Formula; Space group; Case; Theory; Remark; Result
IrMgP; P-62m; As_P defect (next to 3 Ir and 6 Mg), 16.7% As-doped; HSE06; -; density of states within about 0.4 eV of the Fermi energy 0.160 states/eV per atom
NiIr3Fe4; C2/m; Cu_Fe defect, 1 in every 16 substituted; HSE06; not the ground state; "density of states within about 0.4 eV of the Fermi energy 0.410 states/eV per atom; spin polarization around the Fermi energy -30.61 %; net μ_spin per cell 59.76 Bohr magnetons; largest local spin magnetic moment μ_spin 3.439 Bohr magnetons"
HgCdTe2; P3m1; V_Te⁰ defect (site 2 of 6), 36-site supercell; r2SCAN+D4; -; "calculated largest E_g near the Fermi energy 0.379 eV; calculated energy of the lowest unoccupied state relative to the highest occupied state 0.379 eV"
Pd2SrAs2P2; Immm; -; PBEsol; -; "shear sound speed (polycrystalline) 1.951 km/s; Debye temperature (elastic) 238.6 K"